Calculated properties

RPBE ΔSCF on r2SCAN+rVV10 geometries predicts that a surface Ir atom (bonded to 9 Ir, and to Al of the adsorbate; level with the adsorbate-free surface's top heavy atom; one of 2 alike) beside reacted AlHMe2 (split into CH3Al (on Ir), H (on Ir) and CH3 (on Ir)) on clean Ir(111) (θ = 0.98 nm⁻²) (remark: its lab check passed, but had no case like this; other products may be lower) has a core-level Ir 4f7/2 binding energy (from the Fermi level, calibrated to one measured line) of 60.28 eV and a core-level Ir 4f7/2 binding-energy shift (relative to the substrate's own line) of -0.53 eV.